We ran r2SCAN meta-GGA on BeZnSi₂O₆ (space group C2) and found that its E_f is -2.72 eV/atom. When Al₁₁Mn₁₀Si₉ (space group P4) is calculated with r2SCAN meta-GGA, the highest magnetic moment on any atom is 0.77 μ_B, the saturation magnetization is 0.03 T, the magnitude of the spin polarization at the Fermi level is 88 % and the energy of the lowest non-ferromagnetic order relative to the ferromagnetic state is 25 meV per magnetic atom. When lithium tetrahydroxyborate (space group I-4) is calculated with HSE06 hybrid DFT, the theoretical direct band gap is 7.21 eV. We ran r2SCAN meta-GGA on inverse Heusler Fe2CoSi (space group F-43m) and found that its volume per atom is 10.8 Å³/atom. Experiment gives K3AlF6 (I41/a) a formation enthalpy of -795 kcal/mol (298 K). We ran r2SCAN0 on tripotassium hexafluoroaluminate (space group I4/m) and found that its E_f is -3.51 eV/atom. We ran r2SCAN+U on VCrCsF₅ (space group Imma) and found that its ρ is 4.19 g/cm^3. When AgLi₃Ge (space group R-3m) is calculated with r2SCAN+rVV10, the magnetic moment is 0.00 μB per atom. We ran DD-r2SCANH with spin-orbit coupling on tellurium(IV) oxide (space group P4₁2₁2) and found that its excess of the smallest direct bandgap over the fundamental bandgap at the DD-r2SCANH level is 0.27 eV.